[RPBE on rescaled r2SCAN geometries] hexagonal Os (space group P63/mmc), unsupported (0001) film with a thickness of 1.08 nm, made, 5-atomic-layer slab, ordered H adsorption on the top side at a coverage of 7.7 × 10¹⁴ atoms/cm², conduction along [1-100] at 300 K (remark: not checked against measurements): ballistic conductance per unit width = 20.0 G₀/nm, specific ballistic conductance Gb/A = 1.42 ×10¹⁵ S/m², per-area ballistic conductance ratio (G/A)/(G/A)_bulk = 1.27, conductivity relative to bulk at the same constant relaxation time = 0.900, ballistic conductance normalised by that of the bare film for the same transport direction = 0.922
[r2SCAN] GaP (F-43m) with O on 3.12% of the P sites (7.7×10²⁰ cm⁻³), periodic array of neutral dopants, at the undoped r2SCAN lattice (remark: not checked against measurements): mean linear strain ε_lin if the fixed-cell constraint were released = -0.394 %, linear lattice strain per unit dopant concentration = -5.11 Å³, calculated band gap change due to dopant-induced lattice strain alone = -0.020 eV
[TASK on r2SCAN geometries] InGaZnO4 (space group R3m) doped with 1.4×10²¹ cm⁻³ Sc on 11.1% of the Ga sites, ordered uncharged dopants in a crystal with separate gallium and zinc layers, r2SCAN-optimized lattice of the undoped material, spin-orbit effects ignored (remark: not checked against measurements): change in VBM energy due to doping, with the host atom cores as reference = 0.006 eV, spectral weight retained by the valence band edge = 99 %, percentage contribution of scandium to the valence band maximum (VBM) = 0.2 %, dopant-induced CB edge shift (host-core reference) = 0.139 eV, spectral weight PKm(k) of the conduction band edge state = 96 %, Sc character of the CBM = 0.7 %
[r2SCAN molecular dynamics] initially bare Al(111), then modified (added F: 3.6 per nm²), recoil ejection of AlF from the surface, kick along the outward normal to the group AlF as a whole with ligands that it shared with its neighbours, which has 8 Al-Al and 1 F-Al bonds to the surface and whose Al lies 3.72 Å below the highest atom, 0.83 nm² cell at 0 K, one trajectory after a recoil of 4.942 eV: normal component of the AlF kinetic energy after 13.07 fs = 4.31 eV, normal component of the AlF kinetic energy after 23.79 fs = 3.30 eV, normal component of the AlF kinetic energy after 39.96 fs = 2.03 eV, normal component of the AlF kinetic energy after 57.89 fs = 1.32 eV, normal component of the AlF kinetic energy after 84.41 fs = 0.74 eV, normal component of the AlF kinetic energy after 113.47 fs = 0.46 eV
[transition-state theory on RPBE//r2SCAN+rVV10] bare bixbyite Y2O3(111), ligand transfer O* + SiF4 → O-SiF3* + F*, which hands F to a top Y atom (originally bonded to 5 O), 1.94 nm² cell (remark: not checked against measurements; the barrier may be largely the molecule's release from another site; the ligand ends on another atom): log10 of the kinetic constant in s⁻¹ for the adsorbed molecule passing over the barrier at 150 °C = 10.7, log10 of the kinetic constant in s⁻¹ for the adsorbed molecule passing over the barrier at 250 °C = 11.2, log10 of the kinetic constant in s⁻¹ for the adsorbed molecule passing over the barrier at 350 °C = 11.6
[optB88-vdW//rev-vdW-DF2] reaction CoCp(CO)2* → Co(CO)2* + (Cp)* on Co/Si-terminated CoSi(100) precovered with 5.1 I per nm², 1.56 nm² surface supercell (remark: the same calculation in rev-vdW-DF2 missed its lab check on clean surfaces' barriers; DFT didn't follow the whole path): activation energy (Ea) relative to the adsorbed reactant state = 1.43 eV, apparent activation barrier, referenced to the gas-phase reactant = 0.82 eV
[r2SCAN on PBEsol geometries] cubic Rh (space group Fm-3m), randomly distributed substitutional Pt on Rh sites, 5.8 defects per 100 lattice sites: approximate Rh share of the projected DOS at the Fermi level = 96 %, approximate Pt share of the projected DOS at the Fermi level = 4 %
[harmonic transition-state theory on optB88-vdW//rev-vdW-DF2] surface reaction HCOOH_ads → CHOH_ads + O_ads on Ru(0001) with 2.9 × 10¹⁴ cm⁻² of preadsorbed CH2CHCH2, 1.02 nm² surface supercell (remark: the same calculation in rev-vdW-DF2 missed its lab check on clean surfaces' barriers; any barrier to entering the layer is left out): log10 of the reactive sticking coefficient at 300 °C, neglecting site blocking by the layer = -2.8
[r2SCAN] a-InZnO (In:Zn = 2:1), O atom (bonded to 2 In and 2 Zn; 2.73 Å from the defect) at an O vacancy holding one H (charge +1; as H on metal; the missing O was bonded to 2 In and 1 Zn; nearest metals Zn at 1.8 Å, In at 2.1 Å, In at 2.6 Å, In at 3.7 Å and Zn at 3.8 Å) (remark: not checked against measurements; a learned potential made the glass; includes a lasting rearrangement of the glass; without the cell's charged background, about 0.2 eV higher per unit of positive charge; with the core hole its sign may differ): initial-state contribution to the O 1s binding energy shift from the average over O atoms in the defect-free film = -0.13 eV, initial-state O 1s core-level shift (CLS) from the same atom's binding energy in the pristine structure = 0.07 eV
[r2SCAN+rVV10] α-Al2O3(0001) bearing 15.3 bridging OH per nm² (hydroxylated), reaction O-H* + SiH3Me → O-SiH2Me* + H2 (first ligand exchange), 1.37 nm² surface cell: new Si-O bond length in the product = 1.63 angstrom
[LAK on r2SCAN geometries] amorphous multicomponent oxide with In, Ga and Zn cations in a mole ratio of 3:2:1, O atom (bonded to 1 In, 2 Ga and 1 Zn at 1.85 to 2.32 Å), non-defective cell, melt-quench realization 7 (remark: such values missed their lab check; a learned potential made the glass): ¹⁷O quadrupole coupling constant (C_Q) = 3.05 MHz
[PBE0-D3(BJ)//ωB97X-D3(BJ)] electron-impact ionization of the gaseous tetrahydrofuran adduct of Mo(CO)5 with loss of neutral THF, giving Mo(CO)5⁺ and 2 electrons, thf: tetrahydrofuran (remark: not checked against measurements): thermochemical threshold at 0 K = 9.38 eV
[DD-PBE0 on HSE06 geometries] AlN, Ga-vacancy pair (Ga_Al–V_N), charge -2, spin 1/2, about Cs symmetry, nucleus: Al with 3 N at 1.99 to 2.01 Å, with the most spin: ²⁷Al quadrupolar coupling constant = 5.20 MHz, ∫(ρ↑ − ρ↓) dV over the atom's Voronoi cell = 0.227 electrons
[LAK on r2SCAN geometries] amorphous multicomponent oxide with In, Ga and Zn cations in a mole ratio of 4:1:1, Zn atom (neighbours O at 1.89, 2.00, 2.02 and 2.06 Å; nearest metal In at 2.98 Å; 3.1 Å from the defect) at an O vacancy (charge +2; the missing O was bonded to 2 In and 1 Ga; nearest metals In at 2.0 Å, Ga at 2.1 Å, In at 2.7 Å, Zn at 3.1 Å and Ga at 3.1 Å) (remark: such values missed their lab check; a learned potential made the glass): ⁶⁷Zn C_Q = 31.4 MHz, asymmetry ηQ of the quadrupole coupling tensor = 0.30
[r2SCAN+rVV10] (001)-oriented polar orthorhombic Hf0.5Zr0.5O2 (space group Pca2_1) between short-circuited oxygen-terminated RuO2(100) electrodes, 8 cation planes thick, ordered alloy, rutile RuO2 strained to fit the film, abrupt single-domain model, polarization counted from cubic fluorite, with 1/2 O removed for each outermost cation at its top interface, polarized toward the top interface, polarity named as it started, at the interface that the polarization points away from (remark: not checked against measurements; the film didn't stay uniform, so its phase and any polarization are only the starting ones; the relaxation didn't fully converge; an electrode reconstructed; the film reconstructed here): number of contacts per unit area between film O and electrode Ru atoms = 7.6 per nm², shortest O(film)–Ru(electrode) distance = 1.91 angstrom, average O(film)–Ru(electrode) bond length = 2.00 angstrom, number of contacts per unit area between film Zr and electrode O atoms = 3.8 per nm², shortest Zr(film)–O(electrode) distance = 2.05 angstrom, average Zr(film)–O(electrode) bond length = 2.10 angstrom
[RPBE//r2SCAN+rVV10] (111) surface of β-PbF2, reaction PbBr* + F* + SiBr4(g) → PbBr2* + SiFBr3(g) at a top Pb atom (originally bonded to 7 F), surface unit cell of 1.35 nm² (remark: not checked against measurements; may include a rearrangement of the surface): ΔE of ligand uptake = -0.23 eV